formula & space group & system & theory & remark & result \\
\hline
HgCuAgSiTe$_{4}$ & I$\bar{4}$ & - & DFT-PBEsol & - & lowest ω$_{opt}$(Γ) (< 0 if imaginary) 28.16 cm-1 \\
CuNiSb$_{2}$ & P$\bar{3}$m1 & under biaxial strain of -1% in the (11$\bar{2}$0) plane & PBEsol+DMFT & - & largest lasting magnetic moment of any d shell in the paramagnetic regime 0.047 Bohr magnetons; largest instantaneous d-shell moment m$_{inst}$ 0.957 Bohr magnetons; mass enhancement m*/m 1.093 \\
pyrite PdSe$_{2}$ & - & - & DFT-PBEsol & doubtful: the k-mesh, or the interpolation on it, may be too coarse & coefficient of linear expansion at 300 K averaged over the three principal axes 7.149 ppm/K; Grüneisen constant γ at 300 K 1.092 \\
stannite Cu2ZnSiS4 & I-42m & - & DFT (LDA) & - & average electron effective mass 0.20 m_0 \\
AgZn$_{5}$Si & P4/mmm & - & DFT (r2SCAN) & - & V/N 15.6 Å³/atom \\
Ga$_{2}$LuGe$_{2}$ & I4/mmm & - & DFT (r2SCAN) & - & V/N 19.9 Å³/atom \\
SnLi$_{2}$F$_{6}$ & P$\bar{3}$1m & - & r2SCAN+rVV10 & - & V/N 10.4 Å³/atom \\
BiYRb$_{2}$Te$_{4}$ & P2/m & - & DFT-PBEsol & - & E$_{form}$ -0.99 eV per atom \\